Computed values

Formula & Space group & Functional & Result \\
\hline
orthorhombic CrO(OH) (chromium oxyhydroxide) & Cmc2$_{1}$ & r2SCAN+U+rVV10 & maximum local magnetic moment 2.46 μ_B; magnetic polarization J 0.00 T; E(lowest non-FM order) − E(FM) -1 meV per magnetic atom \\
Mn2Ni3Sn2 & P-4m2 & r2SCAN & maximum local magnetic moment 3.82 μ_B; magnetic polarization J 0.92 T; Fermi-level spin polarization magnitude 5 %; E(lowest non-FM order) − E(FM) 35 meV per magnetic atom \\
tetragonal CeBe$_{2}$N$_{2}$ & I4/mmm & r2SCAN & maximum local magnetic moment 1.24 μ_B; magnetic polarization J 0.00 T; Fermi-level spin polarization magnitude 0.0 % \\
La3Al2Ge2 & Immm & PBE & maximum local magnetic moment 0.15 μ_B; magnetic polarization J 0.00 T; Fermi-level spin polarization magnitude 0.0 %; E(lowest non-FM order) − E(FM) -4 meV per magnetic atom \\